Calculated properties

We ran PBEsol on the (110) surface of Nb2CrRu in P4/mmm (6.6 Å film) and found that its density of states within about 0.2 eV of the Fermi level is 1.057 states/eV per atom, its spin polarisation near the Fermi level is -24.85 % and its largest spin moment on one atom is 1.519 μB. When the (010) face of Ca3Pd in Pnma (9.6 Å thick film) is calculated with PBEsol, the density of states within about 0.2 eV of the Fermi level is 0.678 states/eV per atom. We ran BEEF-vdW on the (100) face of Pd8Al2Sb in C2/m (13.2 Å thick film) and found that its density of states within about 0.2 eV of the Fermi level is 0.403 states/eV per atom. When V4Mo in R-3m is calculated with r2SCAN, the density of states within about 0.2 eV of the Fermi level is 1.354 states/eV per atom. We ran PBEsol on the (110) face of MoFe2Al in Fm-3m (4.1 Å thick film) (remark: not the ground state; doubtful) and found that its density of states within about 0.2 eV of the Fermi level is 1.113 states/eV per atom and its spin polarisation near the Fermi level is -20.51 %. When the (110) face of HfZr4Zn5 in P4/mmm (7.0 Å thick film) is calculated with PBEsol, the density of states within about 0.2 eV of the Fermi level is 1.053 states/eV per atom. When the (0001) face of Sc2Ni6Si in P-3m1 (5.3 Å thick film) is calculated with r2SCAN, the density of states within about 0.2 eV of the Fermi level is 0.704 states/eV per atom. We ran r2SCAN on the (100) surface of SrRhCoSi2 in I-4m2 (6.0 Å film) (remark: doubtful) and found that its density of states within about 0.2 eV of the Fermi level is 0.599 states/eV per atom.